First-principles data

| compound | symmetry | theory | remark | net magnetization [Bohr magnetons per atom] |
|---|---|---|---|---|
| orthorhombic LaRe2Si2 | Imma | PBE | - | 0.00 |
| TlAgZr2Se5 | P21/m | r2SCAN+rVV10 | - | 0.00 |
| orthorhombic Re2Rh2Ir | Cmcm | r2SCAN | - | 0.00 |
| orthorhombic Ca2Pd4GaGe | Pmn2_1 | PBEsol | - | 0.00 |
| rhombohedral barium titanate | - | r2SCAN+U | - | 0.00 |
| CaNi2AlO6 | C2 | r2SCAN+rVV10 | the magnetic order is undecided | 0.00 |
| rhombohedral C6H12PON3 | R3m | r2SCAN+D4 | - | 0.00 |
| rhombohedral Cu2MnTe2 | R-3m | r2SCAN+rVV10 | - | 0.00 |
| tetragonal Y2Au5In | P4/mmm | r2SCAN | - | 0.00 |
| orthorhombic CsBaBr3 | Pnma | r2SCAN+rVV10 | - | 0.00 |
| monoclinic AuAsO4 | C2/c | PBE | - | 0.00 |
| alpha-bismuth monoiodide | C2/m | HSE06+D3 | - | 0.00 |